## Na2Cr2HfS6 in C2/m
r²SCAN results
atomic volume: 20.0 Å3/atom

## NaTlSnBr₆ in P-31c, no. 163
r²SCAN+rVV10 results
average net Bader charge per Na atom: 0.87 e
average net Bader charge per Tl atom: 0.73 e
average net Bader charge per Sn atom: 1.80 e
average net Bader charge per Br atom: -0.57 e

## La₂Pd₄Ga₃Sb in P-4m2, no. 115
r²SCAN results
Fermi-level DOS projected onto La 5d orbitals (per eV per La atom): 0.89
Fermi-level DOS projected onto La 4f orbitals (per eV per La atom): 0.085
Fermi-level DOS projected onto Pd 4d orbitals (per eV per Pd atom): 0.25
Fermi-level DOS projected onto Ga 4s orbitals (per eV per Ga atom): 0.071
Fermi-level DOS projected onto Ga 4p orbitals (per eV per Ga atom): 0.68
Fermi-level DOS projected onto Sb 5s orbitals (per eV per Sb atom): 0.048

## Sr₂Au₃In₄Sn in P-4m2, no. 115
r²SCAN results
electric field gradient (EFG) Vzz at strontium nuclei: 2.94 ×10²¹ V/m²
EFG asymmetry parameter η at the Sr site: 0.43
magnitude of the Sr quadrupole coupling constant: 21.7 MHz
highest NQR transition frequency for Sr: 3.56 MHz
electric field gradient (EFG) Vzz at tin nuclei: -14.4 ×10²¹ V/m²
EFG asymmetry parameter η at the Sn site: 0.00